crystal; case; functional; remark; electronic reaction energy ΔEr [eV]; free energy of reaction, ΔGr, at 200 °C and a partial pressure of 1 bar for each gas [eV]; free energy of reaction, ΔGr, at 300 °C and a partial pressure of 1 bar for each gas [eV]; free energy of reaction, ΔGr, at 400 °C and a partial pressure of 1 bar for each gas [eV]
reaction Rh(acac)(cod)(g) + 67/4 O2(g) → Rh(s) + 13 CO2(g) + 19/2 H2O(g); acac: acetylacetonate, cod: 1,5-cyclooctadiene; rev-vdW-DF2; this method missed its lab check, putting depositions too far uphill; -69.01; -71.84; -72.49; -73.14